DFT results

We ran r2SCAN on a neutral Se vacancy defect (site 2 of 3) in Ga2ZnSSe3 (space group P1) (35-atom cell, from the pure elements) and found that its energy of formation is 2.8 eV.